Formula & Space group & System & Functional & Remark & Initial-state shift in O 1s core-electron binding energy (ΔCEBE) from its perfect-crystal value, for a single atom 2.3 Å from the defect center [eV] & Initial-state shift in O 1s core-electron binding energy (ΔCEBE) from its perfect-crystal value, for a single atom 2.5 Å from the defect center [eV] & Initial-state O 1s core-level binding-energy shift relative to the perfect crystal (single atom 2.8 Å from the defect center, lower value of the 2 inequivalent sites at that distance) [eV] & Initial-state ΔE$_{B}$(O 1s) w.r.t. perfect crystal (one atom at r = 2.8 Å from defect center, higher-valued of 2 site types at this r) [eV] & Initial-state shift in O 1s core-electron binding energy (ΔCEBE) from its perfect-crystal value, for a single atom 2.9 Å from the defect center [eV] & O 1s binding-energy shift from the defect-free crystal in the initial-state approximation (average of 2 atoms 3.0 Å from the defect center) [eV] \\
\hline
monoclinic HfO2 & P21/c & Sn on Hf's site next to a vacancy of O, charge -2, on the O site with 3 Hf at 2.04 to 2.14 Å & r²SCAN & such values missed their lab check & -0.41 & -0.68 & -0.92 & -0.71 & -0.17 & -0.21 \\